LaAuZnAs₂ (space group P3m1, trigonal), (11-20) surface, film 6.5 angstroms in thickness by r2SCAN meta-GGA -> surface energy 0.72 J/m2
MnNi2Al3, (110) film, about 8 Å thick, with Zn for the outermost Al by HSEsol -> near-Fermi-level density of states (DOS, window half-width ≈ 0.2 eV) 0.294 states/eV per atom, highest spin moment of any atom 4.141 μ_B
MnRh₄CuGa₂ (space group P4/mmm, tetragonal), neutral Ga_Mn, 32-site supercell, all Δμ = 0 relative to the elemental phases by r2SCAN meta-GGA (remark: not the ground state) -> ΔEf -0.66 eV
Ta2ReS5Se (space group Cm), sheet, 1 layer by HISS+SOC -> theoretical energy gap 0.00 eV
Rh₂CoAl, slab cut parallel to the (11-20) plane, thickness ≈ 8 Å, Ni substituted for the outermost Al by DFT (PBEsol) -> work function φ 4.64 eV
Al₆Ge₅ (space group R-3c, rhombohedral), Cr_Al, 1 out of 24 by HSE06 hybrid DFT (remark: doubtful: it includes the strain energy of another functional's geometry) -> substitution energy E_sub 1.04 eV
AgInSeTe (space group R3m, rhombohedral) by BEEF-vdW -> theoretical energy gap 0.00 eV
In2GeSTe2 (space group I4mm), (100) surface, 8.4 Å film by r2SCAN meta-GGA -> electron affinity χ 4.40 eV
Cd₃HgTe₄ (space group I-42m, tetragonal) by DFT-LDA -> theoretical gap between the highest occupied and lowest unoccupied levels 0.148 eV
Ta₃B₂, slab cut parallel to the (101) plane, thickness ≈ 9 Å, Nb substituted for the outermost Ta by HISS -> near-Fermi-level density of states (DOS, window half-width ≈ 0.2 eV) 0.297 states/eV per atom
zinc metasilicate (space group Pnma, orthorhombic), neutral V_O (4-fold site), 40-site supercell, all Δμ = 0 relative to the elemental phases by WC (remark: doubtful: it includes the strain energy of another functional's geometry) -> ΔEf 5.67 eV
Co₂GaSn₃ (space group Fmm2, orthorhombic) by DFT (PBEsol) -> enthalpy of formation -0.16 eV/atom